{"compound": "4Hb-TaSe2", "space_group": "P63/mmc", "system": "Sn substituting for Se (site 2 of 2), 1 in 24", "method": "MS-PBEl", "electronic density of states near the Fermi level (within about 0.4 eV) [states/eV per atom]": 0.522}
{"compound": "Cu₄Au₄In", "space_group": "Cm", "method": "r²SCAN-L", "electronic density of states near the Fermi level (within about 0.4 eV) [states/eV per atom]": 0.289}
{"compound": "low-temperature orthorhombic La₂CuO₄", "system": "point defect Ga_Cu, 1 in every 4 substituted", "method": "r²SCAN+SOC", "electronic density of states near the Fermi level (within about 0.4 eV) [states/eV per atom]": 0.080}
{"compound": "SrAg₅", "space_group": "F4̄3m", "method": "HSE", "electronic density of states near the Fermi level (within about 0.4 eV) [states/eV per atom]": 0.350}